DFT results

indium zinc oxide (amorphous, 1 In per 5 Zn), Zn atom (bonded to 5 O at 2.00 to 2.17 Å), non-defective cell, melt-quench realization 3 by HSE06 on r2SCAN geometries (remark: such values missed their lab check; a learned potential made the glass) => ⁶⁷Zn NQCC (C_Q) 18.7 MHz
amorphous Ga-Zn oxide (Ga:Zn = 1:5), Zn atom (bonded to 4 O; 3.94 Å from the defect) at an O vacancy with one H 2.8 Å away (charge -1; as H on metal; the missing O was bonded to 1 Ga and 2 Zn; the metals nearest to the vacant site are Zn at 1.5 Å, Ga at 1.6 Å, Zn at 1.9 Å, Zn at 3.2 Å and Zn at 3.5 Å) by HSE06 on r2SCAN geometries (remark: such values missed their lab check; a learned potential made the glass; metals trap two of the electrons, and in HSE06 such forms are almost never as stable as charge +1; the sign means little, as η is near 1) => ⁶⁷Zn NQCC (C_Q) 21.4 MHz
amorphous indium gallium zinc oxide with an atomic ratio of In:Ga:Zn = 1:3:6, Zn atom (bonded to 4 O at 1.92 to 2.10 Å), non-defective cell, melt-quench realization 8 by r2SCAN meta-GGA (remark: such values missed their lab check; a learned potential made the glass) => ⁶⁷Zn NQCC (C_Q) 20.3 MHz, quadrupolar asymmetry 0.87
amorphous In-Zn oxide (In:Zn = 1:1), Zn atom (bonded to 4 O at 1.93 to 2.04 Å), defect-free, quenched sample 7 by r2SCAN meta-GGA (remark: such values missed their lab check; a learned potential made the glass) => ⁶⁷Zn NQCC (C_Q) 11.4 MHz, quadrupolar asymmetry 0.71
amorphous In-Zn oxide (In:Zn = 1:2), Zn atom (bonded to 4 O; 2.88 Å from the defect) at an O vacancy holding two H (charge 0; as two H on metals; the missing O was bonded to 1 In and 3 Zn; nearest metals Zn at 1.9 Å, Zn at 2.0 Å, In at 2.1 Å, Zn at 2.7 Å and Zn at 2.9 Å) by r2SCAN meta-GGA (remark: such values missed their lab check; a learned potential made the glass) => ⁶⁷Zn NQCC (C_Q) 45.2 MHz, quadrupolar asymmetry 0.44
amorphous indium gallium zinc oxide with an atomic ratio of In:Ga:Zn = 1:4:1, Zn atom (neighbours O at 1.91, 1.97, 2.02 and 2.13 Å; nearest metal In at 3.09 Å; 1.99 Å from the defect) at an O vacancy (charge +2; the missing O was bonded to 2 Ga and 1 Zn; nearest metals Zn at 2.0 Å, Ga at 2.4 Å, Ga at 3.0 Å, Zn at 3.5 Å and In at 3.6 Å) by LAK on r2SCAN geometries (remark: such values missed their lab check; a learned potential made the glass) => ⁶⁷Zn NQCC (C_Q) 51.5 MHz, quadrupolar asymmetry 0.29
indium zinc oxide (amorphous, 1 In per 3 Zn), Zn atom (bonded to 4 O; to 5 O without the defect; 3.93 Å from the defect) at an O vacancy with one H 4.1 Å away (charge -1; as H on metal; the missing O was bonded to 1 In and 3 Zn; the metals nearest to the vacant site are In at 1.4 Å, Zn at 1.8 Å, Zn at 2.1 Å, Zn at 2.7 Å and Zn at 3.3 Å) by r2SCAN meta-GGA (remark: such values missed their lab check; a learned potential made the glass; it may ionize in a larger cell; metals trap two of the electrons, and in HSE06 such forms are almost never as stable as charge +1; the sign means little, as η is near 1) => ⁶⁷Zn NQCC (C_Q) -16.9 MHz, quadrupolar asymmetry 0.91
indium zinc oxide (amorphous, 2 In per 1 Zn), Zn atom (neighbours O at 1.92, 1.93, 1.93 and 2.25 Å; nearest metal In at 3.23 Å; 2.86 Å from the defect) at interstitial H (charge +1; as a hydroxyl; nearest metals In at 2.5 Å, In at 2.6 Å, Zn at 2.7 Å, In at 2.8 Å and Zn at 2.9 Å) by r2SCAN meta-GGA (remark: such values missed their lab check; a learned potential made the glass) => ⁶⁷Zn NQCC (C_Q) 35.7 MHz, quadrupolar asymmetry 0.32